borosilicate glass with a 4:15 molar ratio of boron to silicon (model composition Si₃₀B₈O₇₂), one H2O molecule, at one cell's bottleneck, in a ring of 8 Si, 2 B and 10 O atoms, centred 2.21 Å from the nearest atom of the undisturbed glass, closest contact H to O 1.86 Å, at the transition state
functional: r²SCAN+rVV10
remark: the glass is a bond-switching model; a lower path may be missing
7th highest harmonic eigenfrequency of the guest with the glass immobilised: 270 cm-1
8th highest harmonic eigenfrequency of the guest with the glass immobilised: 220 cm-1

amorphous SiO2 of ordinary density, built by bond switching, one Cl2 molecule, at one cell's lowest site, centred 3.42 Å from the nearest atom of the undisturbed glass, closest contact Cl to O 3.04 Å, at rest
functional: r²SCAN+rVV10
remark: the glass is a bond-switching model
harmonic wavenumber ν̃ of the highest-frequency guest mode in a rigid glass matrix: 540 cm-1
2nd highest harmonic frequency of the guest (host atoms fixed): 80 cm-1
guest harm. vib. freq. (3rd highest, glass fixed): 60 cm-1
4th highest harmonic eigenfrequency of the guest with the glass immobilised: 40 cm-1
5th highest harmonic eigenfrequency of the guest with the glass immobilised: 40 cm-1
6th highest harmonic eigenfrequency of the guest with the glass immobilised: 20 cm-1

amorphous MgAl2O4, one He atom, at one cell's bottleneck, in a ring of 2 Al, 2 Mg and 4 O atoms, centred 1.87 Å from the nearest atom of the undisturbed glass, closest contact He to Al 2.05 Å, at the transition state
functional: r²SCAN+rVV10
remark: a learned potential made the glass
harmonic wavenumber ν̃ of the highest-frequency guest mode in a rigid glass matrix: 760 cm-1
2nd highest harmonic frequency of the guest (host atoms fixed): 580 cm-1

amorphous-phase As₂Se₃, one H2O molecule, solute at rest in its lowest-energy site in one amorphous cell, centred 1.5 Å from the nearest atom of the solute-free host, minimum solute–host separation r(H–Se) = 2.37 Å
functional: r²SCAN+rVV10
remark: a learned potential made the glass
7th highest harmonic eigenfrequency of the guest with the glass immobilised: 200 cm-1
8th highest harmonic eigenfrequency of the guest with the glass immobilised: 140 cm-1
9th highest harmonic eigenfrequency of the guest with the glass immobilised: 60 cm-1